| crystal | symmetry | system | functional | remark | mean biaxial stress (tension positive) [GPa] |
|---|---|---|---|---|---|
| tetragonal Ba₂ZrTiO₆ (barium zirconium titanium oxide) | P4/mmm | +3% (100) biaxial strain | DFT-PBE | - | 8.470 |
| orthorhombic Ti₃MoN₂ (titanium molybdenum nitride) | Imm2 | -3% (100) biaxial strain | DFT-r2SCAN | - | -6.719 |
| HfTiO4 | Pmn21 | -2.4% biaxial strain in the (010) plane | DFT-PBEsol | - | -3.595 |
| phenacite-type germanium nitride | - | +2% (0001) biaxial strain | DFT-PBE | - | 7.372 |
| trigonal K₂NaCl₃ (potassium sodium chloride) | P3̄m1 | -2.4% (0001) biaxial strain | DFT-PBE | - | -0.768 |
| tetragonal CeFeCoGe₂ (cerium iron cobalt germanide) | I4̄m2 | +2% (001) biaxial strain, out-of-plane dimension fixed | DFT-PBEsol | - | 6.359 |
| orthorhombic intermetallic Au₃Ag₃Sn₂ | Amm2 | -2.4% (001) biaxial strain | DFT-PBE | - | -1.726 |
| cubic ordered GaP₀.₈₇₅As₀.₁₂₅ | F4̄3m | +1.5% (111) biaxial strain | DFT-PBE | doubtful | 2.591 |